Relaxed structures from a DFT study of Ge on C's site next to interstitial C in C (Fd-3m)

They can include metastable forms, forms that only their symmetry keeps from distorting, and reference structures, such as a clean host or a free molecule. Many lattices were held, and may come from another functional. Learned potentials proposed many of the starting structures, and made any amorphous part.

A supercell with the defect (216 C and 1 Ge atoms, charge +1, net moment 1 μB), relaxed in HSE06:
217
Lattice="0 0 10.6793 0 -10.6793 0 10.6793 0 0" pbc="T T T"
C 3.937 -6.059 0.331
C 7.589 -10.26 0.448
C 5.86 -8.56 0.442
C 9.342 -8.456 0.448
C 7.565 -6.675 0.447
C 5.838 -4.81 0.441
C 4.006 -3.082 0.444
C 7.583 -3.093 0.446
C 2.217 -1.336 0.45
C 5.798 -1.339 0.448
C 9.339 -1.334 0.449
C 0.42 -10.264 0.45
C 4.013 -10.283 0.457
C 2.172 -8.617 0.506
C 4.08 -7.335 0.549
C 0.402 -6.657 0.487
C 9.332 -4.889 0.452
C 2.132 -4.747 0.492
C 0.413 -3.077 0.453
C 6.719 -9.397 1.345
C 10.23 -9.35 1.338
C 1.33 -7.58 1.337
C 8.453 -7.567 1.341
C 6.673 -5.781 1.323
C 3.027 -5.596 1.349
C 4.907 -3.96 1.34
C 8.45 -4.001 1.339
C 3.111 -2.211 1.345
C 6.686 -2.219 1.339
C 10.216 -2.212 1.341
C 1.321 -0.464 1.347
C 4.906 -0.468 1.347
C 8.465 -0.453 1.339
C 3.097 -9.444 1.392
C 5.013 -7.768 1.436
C 10.202 -5.783 1.367
C 1.287 -3.919 1.371
C 5.799 -10.263 2.238
C 9.345 -10.237 2.231
C 0.441 -8.461 2.234
C 7.575 -8.466 2.23
C 2.234 -6.669 2.202
C 5.791 -6.695 2.223
C 9.329 -6.674 2.242
C 0.429 -4.878 2.238
C 7.56 -4.895 2.227
C 4.002 -4.831 2.248
C 2.21 -3.078 2.249
C 5.793 -3.097 2.233
C 9.339 -3.114 2.231
C 0.433 -1.337 2.236
C 4.007 -1.341 2.238
C 7.573 -1.337 2.231
C 2.214 -10.285 2.262
C 4.005 -8.559 2.295
C 1.332 -9.355 3.124
C 8.46 -9.349 3.121
C 3.129 -7.573 3.11
C 6.685 -7.572 3.122
C 10.231 -7.566 3.121
C 1.335 -5.779 3.111
C 4.883 -5.789 3.099
C 8.447 -5.786 3.122
C 3.11 -3.971 3.136
C 6.674 -4.004 3.113
C 10.226 -4.001 3.126
C 1.327 -2.212 3.133
C 4.9 -2.22 3.125
C 8.455 -2.227 3.119
C 3.112 -0.469 3.14
C 6.685 -0.457 3.125
C 10.231 -0.445 3.121
C 4.906 -9.396 3.157
C 4.008 -10.26 4.029
C 0.441 -10.238 4.011
C 7.569 -10.237 4.01
C 2.224 -8.457 4.003
C 5.79 -8.465 4.014
C 9.344 -8.457 4.009
C 0.446 -6.674 4.003
C 4.007 -6.677 3.998
C 7.566 -6.678 4.006
C 2.226 -4.889 4.005
C 5.785 -4.897 3.994
C 9.341 -4.894 4.009
C 0.44 -3.113 4.012
C 4.007 -3.101 4.015
C 7.567 -3.116 4.006
C 2.221 -1.339 4.019
C 5.791 -1.337 4.013
C 9.344 -1.336 4.009
C 3.117 -9.349 4.896
C 6.68 -9.347 4.901
C 10.232 -9.347 4.895
C 1.336 -7.565 4.891
C 4.901 -7.566 4.892
C 8.452 -7.566 4.893
C 3.117 -5.784 4.888
C 6.681 -5.787 4.884
C 10.234 -5.784 4.893
C 1.333 -4.003 4.894
C 4.899 -4.003 4.886
C 8.456 -4.005 4.895
C 3.115 -2.218 4.897
C 6.679 -2.227 4.895
C 10.233 -2.225 4.898
C 4.899 -0.452 4.906
C 1.333 -0.45 4.895
C 8.457 -0.447 4.897
C 2.222 -10.245 5.773
C 5.789 -10.234 5.788
C 9.344 -10.236 5.785
C 0.442 -8.459 5.776
C 4.008 -8.454 5.784
C 7.566 -8.456 5.787
C 2.228 -6.674 5.779
C 5.801 -6.672 5.769
C 9.336 -6.676 5.775
C 0.447 -4.895 5.785
C 4.013 -4.89 5.77
C 7.569 -4.893 5.778
C 2.226 -3.103 5.772
C 5.791 -3.114 5.777
C 9.346 -3.115 5.785
C 0.443 -1.336 5.785
C 4.009 -1.333 5.78
C 7.568 -1.335 5.784
C 1.335 -9.369 6.65
C 4.929 -5.781 6.643
C 3.119 -3.975 6.643
C 4.896 -9.344 6.676
C 8.453 -9.346 6.673
C 3.117 -7.562 6.668
C 6.678 -7.563 6.674
C 10.215 -7.565 6.655
C 1.341 -5.785 6.671
C 8.455 -5.783 6.671
C 6.687 -3.999 6.663
C 10.236 -4.005 6.674
C 1.334 -2.224 6.669
C 4.902 -2.211 6.656
C 8.459 -2.224 6.672
C 3.116 -0.451 6.663
C 6.68 -0.442 6.672
C 10.232 -0.449 6.672
C 4.009 -10.254 7.549
C 2.213 -8.494 7.53
C 0.42 -6.69 7.54
C 4.049 -6.653 7.526
C 2.245 -4.854 7.531
C 5.802 -4.876 7.548
C 4.015 -3.076 7.533
C 0.439 -10.244 7.559
C 7.569 -10.236 7.561
C 5.789 -8.454 7.57
C 9.336 -8.459 7.561
C 7.566 -6.671 7.564
C 9.346 -4.894 7.563
C 0.444 -3.112 7.562
C 7.572 -3.111 7.558
C 2.222 -1.332 7.554
C 5.795 -1.333 7.552
C 9.344 -1.335 7.561
C 3.269 -5.637 8.333
C 3.111 -9.391 8.434
C 1.232 -7.685 8.355
C 8.458 -3.999 8.45
C 4.936 -3.917 8.409
C 3.115 -2.207 8.439
C 6.694 -2.208 8.445
C 1.327 -0.456 8.446
C 4.905 -0.458 8.443
C 6.681 -9.351 8.454
C 10.208 -9.37 8.454
C 4.894 -7.563 8.466
C 8.452 -7.564 8.453
C 6.681 -5.774 8.451
C 10.229 -5.784 8.458
C 1.336 -3.99 8.455
C 10.23 -2.223 8.452
C 8.454 -0.448 8.452
C 2.215 -10.265 9.34
C 5.815 -10.277 9.335
C 9.332 -10.246 9.342
C 4.051 -8.583 9.325
C 0.407 -8.498 9.335
C 7.565 -8.456 9.344
C 9.34 -6.674 9.345
C 7.573 -4.883 9.343
C 4.064 -4.747 9.259
C 2.215 -3.079 9.333
C 5.814 -3.073 9.33
C 9.332 -3.1 9.344
C 0.434 -1.333 9.341
C 4.009 -1.334 9.336
C 7.578 -1.335 9.34
Ge 2.287 -6.666 9.412
C 5.779 -6.653 9.357
C 0.406 -4.852 9.361
C 1.297 -9.408 10.237
C 4.945 -9.433 10.224
C 8.456 -9.349 10.236
C 6.677 -7.57 10.247
C 10.225 -7.564 10.235
C 8.452 -5.782 10.235
C 4.967 -5.575 10.161
C 6.713 -3.958 10.229
C 10.202 -3.972 10.236
C 3.1 -3.933 10.218
C 1.32 -2.208 10.234
C 4.906 -2.209 10.229
C 8.459 -2.213 10.234
C 3.113 -0.463 10.234
C 6.697 -0.464 10.232
C 10.219 -0.456 10.236
C 3.177 -7.943 10.365
C 1.203 -5.635 10.381
